r²SCAN gives an N dangling bond back-bonded to two Si with H added, near the interface of Si<sub>3</sub>N<sub>4</sub> with the polar faces of GaN (interface 2, GaN (000-1) (N face)/amorphous Si<sub>3</sub>N<sub>4</sub>, d = 4.6 Å into the Si<sub>3</sub>N<sub>4</sub>) (remark: one site in one model; a lower structure may be missing; a form with H as a separate proton is probably lower; not checked against measurements) a binding energy (positive if bound) relative to interstitial H 1.8 Å into the amorphous Si3N4 (Fermi level at the VBM of GaN) of -0.57 eV.